Computed values

TlMgF3 in Pm-3m by HSE06 with spin-orbit coupling -> excess of the least direct gap over the band gap by HSE06 with spin-orbit coupling 0.13 eV, narrowing of HSE06's band gap by spin-orbit coupling 0.22 eV